## OH-terminated a-WO3 (4.1 OH/nm²) as a model for tungsten native oxide, reaction [C4H9O3P]H* + Ru(EtCp)2 → [C4H9O3P]Ru(EtCp)* + EtCpH (Ru(EtCp)2 = bis(ethylcyclopentadienyl)ruthenium) at a full inhibitor layer of butylphosphonic acid (bound by BuPO3H2 + OH* → PC4H10O3* + H2O; 1.4 per nm²), 1.46 nm² cell
optB88-vdW//r²SCAN+rVV10 results
remark: not checked against measurements; may be too low, as electrons probably enter the slab's coarsely sampled conduction band; one patch of a glass that a learned potential made
transition-state level, with the zero of energy at the separated reactants: 1.09 eV
adsorbed-product state energy with respect to the isolated reactants: 0.20 eV
ΔE_r for non-interacting reactants going to non-interacting products: 1.39 eV

## O vacancy with 2 added H atoms near the amorphous Al2O3/bixbyite In2O3(001) interface, 0.1 Å into the amorphous Al2O3 from interface 1
r²SCAN results
remark: one site in one model; the passivant doesn't stay bonded at the defect; the defect moves or rebonds away from this site; this method missed its lab check
O–H separation at charge state +4: 1.003 Å
harmonic O–H stretching wavenumber in charge state +4: 2990 cm⁻¹
anharmonic O-H stretch wavenumber, charge state +4: 2567 cm⁻¹
harmonic O–deuterium stretch wavenumber, q = +4: 2177 cm⁻¹
O-D stretch frequency including anharmonicity, defect charge +4: 1961 cm⁻¹

## buckled-dimer p(2×2) phase of the clean (100) face of silicon, reaction SiH3Cl → SiH3* + Cl*, 1.18 nm² cell
rev-vdW-DF2//r²SCAN+rVV10 results
remark: not checked against measurements
adsorbed-product state energy with respect to the isolated reactants: -2.15 eV

## beta-Ga2O3 (space group C2/m), W on Ga's site, on the Ga site with 6 O neighbours at a mean 2.00 Å, net spin 2 μB at charge +1 and 3 μB at charge 0
r²SCAN results
remark: one charge would lose its carrier to a band; the host also self-traps holes; such energies were too low in their lab check
vertical PL energy, valence band hole captured by the defect at q = 0: 2.37 eV

## the reaction WCl2* + H* → WCl* + HCl* on W(110)
optB88-vdW//rev-vdW-DF2 results
remark: the same calculation in rev-vdW-DF2 missed its lab check; only an estimate, as no saddle converged
E_TS − E_IS, with the reactants adsorbed separately as the initial state: 2.72 eV

## gaseous Ga(NMe2)2⁻, singlet, anion of: bis(dimethylamido)gallium
ωB97X-D3(BJ) results
Hirshfeld atomic charge of Ga: -0.08 e
Hirshfeld charge on each NMe2 ligand: -0.46 e

## CH3CH2CH2CH3 adsorbed on the Si-terminated Mo3Si(110) surface
optB88-vdW//rev-vdW-DF2 results
remark: the same calculation in rev-vdW-DF2 missed its lab check
chemisorption or physisorption energy (negative if bound): -0.50 eV
formation energy ΔE_f with respect to gaseous CH4 and H2: 1.46 eV

## AlN(0001) slab in which three of every four top aluminum atoms carry NH2 and the fourth carries NH3, bis(tert-butylimido)bis(dimethylamido)molybdenum adsorbed, 1.00 nm² cell
ωB97M-V//r²SCAN+rVV10 results
remark: not checked against measurements; crowded by its periodic images; the polar slab has an unscreened field
adsorption energy of the intact molecule, negative when bound: -1.08 eV

## a-GeS2, one Ar atom, at one cell's lowest site, centred 3.01 Å from the nearest atom of the undisturbed glass, closest contact Ar to S 3.46 Å, at rest
r²SCAN+rVV10 results
remark: a learned potential made the glass
Ar Bader charge: -0.03 e
maximum atomic displacement of the glass: 0.48 Å
ΔE_strain of the amorphous host: 0.08 eV

## the gas-phase dissociative ionization e⁻ + SnMe3(Me-amd) → SnMe3 + Me-amd⁺ (rearranged) + 2 e⁻, Me-amd: N,N'-dimethylacetamidinato
PBE0-D3(BJ)//ωB97X-D3(BJ) results
remark: not checked against measurements
thermodynamic energy threshold E_thr at 0 K: 11.19 eV

## gas-phase dissociation BMe3(NCMe) → BMe3 + MeCN, NCMe: acetonitrile
r²SCAN-D4//ωB97X-D3(BJ) results
remark: not checked against measurements
BDE at 0 K: 0.19 eV

## bare TiN(100), reaction HBpin → B(pin)* + H* (HBpin = pinacolborane), 1.16 nm² cell, gas at 10 Pa
transition-state theory on optB88-vdW//r²SCAN+rVV10 results
remark: r2SCAN+rVV10 missed its lab check on sticking probabilities; with estimated vibrations
log10 of the forward rate constant from the adsorbed state (s⁻¹) at 250 °C: 1.9